B3LYP-D4/C-PCM gives the first transition state in the aqueous cleavage of the W-N bond of WO2(OH)-NHWO2OH (a cluster model of the oxidised surface of a nitride of W) by H2O2 (keeping its O-O bond) (3 further explicit waters, etchant at 1 mol/L, a path on which the metal first binds the new group; at this point: W-O forms) a tungsten–nitrogen separation along the bond to the leaving group of 2.225 Å, a magnitude of the unstable-mode frequency of 73 cm⁻¹, an incipient W–O bond length of 3.024 Å and an angle of the bond being formed to the leaving-group bond of 95 degrees.